With r²SCAN ΔSCF on r²SCAN+rVV10 geometries, we obtain for a surface Hf atom (bonded to 4 O and 2 F, and to F of the adsorbate; 0.9 Å below the adsorbate-free surface's top heavy atom) beside intact adsorbed MoF6 on surface-fluorinated monoclinic HfO2(001) bearing 7.6 bridging fluorine atoms per square nanometer (coverage 0.95 per nm²) (remark: its lab check passed, but had no case like this; one of several forms of this termination; the surface is metastable, as it has a lower form; partly dissociated, with a bond stretched by over 18%; its calibration, in a metal, may not carry over; at best metastable, as a reacted form is lower; less sure for a transition metal in a compound) a Hf 4f7/2 binding energy (referenced to the vacuum level of the adsorbate-free surface, calibrated to one measured line) of 22.84 eV.